First-principles data

1. Sb(0001)/Ni3Si(111) interface: r2SCAN+rVV10 separation work 1.65 J m⁻², smallest cross-interface atomic separation 2.51 Å, contact potential difference (CPD) -1.10 eV
2. Sn(100) on a CuRhO2(01-12) substrate: r2SCAN+rVV10 with HSE06 band edges (remark: this method failed a lab check: a barrier's change between two metals on one substrate) electron barrier height 1.26 eV, hole barrier height 1.03 eV
3. TiAlN2 (space group #123): r2SCAN meta-GGA calculated VBM–CBM gap 0.0 eV
4. RuAl(110) on YF3(001) (β-YF3 structure): r2SCAN+rVV10 interfacial distance 1.97 Å
5. Fm-3m HoAs(100) on P3121 Te(10-10): r2SCAN+rVV10 (remark: this method failed a lab check: work of separation) separation work 0.490 J m⁻²
6. β-Ga2O3/β-Al0.75In0.25GaO3 on β-Ga2O3(010): a dielectric-dependent hybrid + SOC (remark: this method failed a lab check: barrier for holes) valence band discontinuity ΔEv (positive if higher in β-Ga2O3) -0.0178 eV
7. I4/mmm In(101) on I4/mcm Pt3Ge(101): r2SCAN+rVV10 separation work 2.42 J m⁻², smallest cross-interface atomic separation 2.72 Å, contact potential difference (CPD) -1.44 eV
8. CaZnF4(112)/Si(111), coincidence cell 2: r2SCAN+rVV10 with HSE06 band edges valence band discontinuity ΔEv (positive if higher in CaZnF4) -4.65 eV, conduction band discontinuity ΔEc (positive if higher in CaZnF4) 2.06 eV